Calculated properties

r2SCAN run on TaMn(1 1 0) surface (Pm-3m), spin polarization neglected finished: work function = 4.73 eV
r2SCAN run on C15 LaMg2 (Fd-3m) finished: electrical resistivity at 300 K = 54.0 μΩ cm
r2SCAN run on CuIn3Se5(1 0 1) surface (P1) finished: surface energy σ = 0.38 J m-2
r2SCAN run on Sc6Se5 (C2/m) finished: ρ_el-ph (T = 300 K, lowest-resistivity direction) = 108.43 μΩ cm
HSE06 run on NaGaW2O8 (P2/c) finished: E_f = -2.10 eV per atom
r²SCAN, with independent particles run on Fe2IrGa (F-43m) finished: imaginary refractive index k of the film at 193 nm = 1.70, Re(ñ) of the film at 193 nm = 1.61, absorber thickness for OD = 3 at λ = 193 nm = 63 nm
r2SCAN run on MnNi3Ge2 (P63/mmc) finished: site magnetic moment (max.) = 3.85 μ_B, J_s = 0.00 T, magnitude of the spin polarisation P at the Fermi energy = 0.00 %, energy change from FM to the most stable non-FM ordering = -16 meV per magnetic atom
r2SCAN run on Ag2MgGeS4 (I-4) finished: E_f = -0.65 eV per atom
r²SCAN+U, with HSE06's ε∞ run on TlGdW2O8 (C2/c) finished: top of the phonon spectrum at Γ with the LO–TO correction applied = 933 cm^-1
r²SCAN+U run on Cu2Zn3Sb4O16 (P1) finished: net magnetic moment μ = 0.00 μB/atom
r2SCAN run on Ni2TiO4 (Cmmm) finished: crystal density = 5.27 g/cc, formation energy with respect to competing phases = 95 meV per atom, atomization energy per atom = 5.63 eV per atom
r2SCAN run on Sr2ZnSi3 (Imm2) finished: crystal density = 3.92 g/cc, formation energy with respect to competing phases = 71 meV per atom, atomization energy per atom = 3.61 eV per atom, density of states at the Fermi energy = 0.41 per eV per atom
r²SCAN+rVV10 run on Rb2Pd3S4 (Fddd) finished: E_f = -0.85 eV per atom
Boltzmann equation in the hybrid HSE06 run on ZnCrF5 (P-1), temperature: 300 (remark: without scattering by spins) finished: orientation-averaged phonon thermal conductivity at 300 K calculated with the HSE06 hybrid functional = 1.56 W/m-K, lattice thermal conductivity along the least conductive direction at 300 K (BTE, HSE06) = 1.03 W/m-K, max-to-min anisotropy ratio of the phonon thermal conductivity at 300 K from HSE06 BTE calculations = 1.86
DD-RSH-CAM with spin-orbit coupling run on CaLu2O4 (Pnma) finished: computed energy by which the lowest direct gap exceeds the band gap with the DD-RSH-CAM functional = 0.00 eV
HSE06 run on calcite-type InBO3, temperature: 300 finished: largest principal value of the lattice thermal conductivity tensor at 300 K (HSE06, phonon BTE) = 16.06 W/m-K, directionally averaged lattice thermal conductivity κ_L of the isotopically pure crystal at 300 K from the HSE06 phonon BTE = 16.16 W/m-K, HSE06-BTE ratio of four-phonon to total scattering for heat-conducting modes at T = 300 K = 4.7 %, phonon MFP at 50% of cumulative κ_L at 300 K from the HSE06 Boltzmann transport equation = 51.4 nm, aa component of the lattice thermal conductivity tensor at 300 K (phonon Boltzmann equation, DFT-HSE06) = 15.95 W/m-K, bb component of the lattice thermal conductivity tensor at 300 K (BTE with HSE06 force constants) = 15.95 W/m-K
r2SCAN run on La2O2Te (P-3m1) (remark: without LO-TO splitting) finished: highest-frequency Γ mode without LO–TO splitting = 388 cm^-1
r2SCAN run on ErPdCu4 (F-43m) (remark: 4f moments left out) finished: net magnetic moment μ = 0.00 μB/atom
r²SCAN+rVV10 run on AgSn2Se3 (P-3m1) finished: bulk modulus B = 65 GPa
r2SCAN run on polar Dion–Jacobson phase CsNdNb2O7 finished: ε_∞ (r2SCAN) = 4.19
r²SCAN+U run on NaNiB3O7 (Cmme) finished: highest zone-centre vibrational wavenumber excluding the longitudinal-optical (LO) shift = 1237 cm^-1, fraction of the total IR intensity in the strongest line = 19 %, integrated molar absorption coefficient of the strongest IR line = 2487 km/mol per formula unit, total integrated infrared absorption intensity per unit volume = 129.64 km/mol per Å³
r2SCAN run on ZnAl2Se4 (I-4) finished: maximum directional lattice thermal conductivity at 300 K from the Boltzmann transport equation with r2SCAN = 10.68 W/m-K
r²SCAN+rVV10 run on Bi2Ge3O9 (P63/m) finished: crystal density = 6.31 g/cc, formation energy with respect to competing phases = 36 meV per atom, atomization energy per atom = 4.76 eV per atom
r²SCAN+rVV10 run on SnSi2Te6 (C2/c) finished: bulk modulus B = 20 GPa